DFT results

- LaSe₃Ti (Pnma, #62): r2SCAN shifted to the HSE06 gap refractive index at 589 nm (along a) 3.28, refractive index at 589 nm (along b) 3.76, refractive index at 589 nm (along c) 3.73
- Cl₁₂FeY₇ (R3̄, #148): r2SCAN+rVV10 theoretical band gap 0.21 eV
- SrCoCmO₄ (I4mm, #107): r2SCAN+U (remark: One compound that might be among its lowest competing phases, Co3Cm4O10 (structure by analogy, space group P2_1/c, with 68 atoms in its primitive cell), went uncalculated, so the energy above the hull may be too low) energy above hull 0.0 meV/atom
- Au₂GeSc (Cmcm, #63): r2SCAN meta-GGA interband ε2 (0.5 eV) 29, interband ε2 (0.75 eV) 16, interband ε2 (1 eV) 19, interband ε2 (1.25 eV) 26, interband ε2 (1.5 eV) 24, interband ε2 (2 eV) 27
- F₆K₃Lu (C2/m, #12): HSE06 hybrid DFT theoretical band gap 8.25 eV
- BaBr₃Cu (P2₁/c, #14): r2SCAN + spin-orbit coupling valence spin splitting 0.00 meV, valence spin splitting coefficient α 0.00 eV Å, conduction spin splitting 0.00 meV, conduction spin splitting coefficient α 0.00 eV Å
- AgBaF₆Pd (P1, #1): r2SCAN meta-GGA mean electron effective mass 5.40 electron masses
- Mo3Rh4 (Immm): r2SCAN meta-GGA volume 14.4 Å³ per atom
- CaRuO3 (Cmcm): r2SCAN meta-GGA distance to the next valence band of its spin 0.00 eV
- SrCd2Sb2 (P-3m1): r2SCAN+rVV10 shifted to the HSE06 gap refractive index at 589 nm (across c) 4.22, refractive index at 589 nm (along c) 4.23
- C₂₈H₂₄N₆NiO₄S₄ (P1̄, #2): r2SCAN+rVV10 formation energy -0.09 eV per atom
- BaSrAl4 (Imm2): r2SCAN meta-GGA mean interband ε2 from 800 to 2500 nm 24